Simulation summary

| Formula | Symmetry | Theory | Remark | E_mix (ref. CaF2 and MgF2, both Fm-3m) [meV/atom] |
|---|---|---|---|---|
| CaMg3F8 | Pm-3m | DFT (r2SCAN) | doubtful: the cell and its end members may not have kept one structure | 46.17 |